First-principles data

the copper mercury iodide Cu₃Hg₂I₇ (C222₁) was studied in r²SCAN+rVV10, where its volumetric mass density equals 6.18 g/cm^3, its ΔE vs. competing phases equals 14 meV/atom and its cohesive energy (E_coh) equals 2.25 eV atom⁻¹.
Within r²SCAN+rVV10, orthorhombic Bi₂Se₃ is found to have a ΔE_f of -0.43 eV atom⁻¹. In experiments on Bi2Se3 (R-3m), the formation enthalpy is -33.9 kcal/mol (298 K, vapour pressure).
the magnesium cadmium selenide MgCd₃Se₄ (P4̄3m) was studied in r²SCAN+rVV10, where its V/N equals 27.8 Å³ per atom.
Within r²SCAN, L12 TiCo₃ is found to have a rigidity modulus of 65 GPa and an E of 177 GPa.
the calcium yttrium telluride CaY₂Te₄ (Pnma) was studied in HSE, where its computed lowest direct bandgap equals 2.14 eV.
Within r²SCAN, the hafnium copper lead hydride Hf₈Cu₅Pb₂H₂ (Cmmm) (spin polarization neglected) is found to have a ΔE_f of -0.16 eV atom⁻¹.
Within r²SCAN, Y2Ni6Rh6As8H (P1) (no spin) is found to have a ΔE_f of -0.57 eV atom⁻¹.
MnNi₂Ag₃ intermetallic (Fd3̄m) was studied in r²SCAN, where its volumetric mass density equals 9.45 g/cm^3, its ΔE vs. competing phases equals 166 meV/atom, its cohesive energy (E_coh) equals 3.47 eV atom⁻¹ and its total DOS at the Fermi energy equals 0.36 per eV per atom.
GdCd₇Zn₈AsTe₇Se₈ (Cm) was studied in r²SCAN+rVV10, where its ΔE_f equals -0.68 eV atom⁻¹.
LuNb3O6 (R-3) was studied in r²SCAN, where its maximum atomic magnetic moment μ_max equals 0.11 μB, its saturation magnetization equals 0.00 T and its ferromagnetic stabilization energy relative to the lowest competing magnetic order equals -11 meV per magnetic atom.
Within r²SCAN+rVV10, the scandium niobium carbide ScNbC₂ (R3̄m) is found to have a net magnetic moment μ of 0.00 μ_B/atom.
the barium silver oxide Ba₂AgO₃ (Immm) was studied in r²SCAN+rVV10, where its V/N equals 17.9 Å³ per atom.